crystal & symmetry & system & method & theoretical bandgap [eV] \\
\hline
monoclinic Al3SnTiZr3 & Pm, no. 6 & on the lattice of Zr3TiGaAl3 & PW91 & 0.00 \\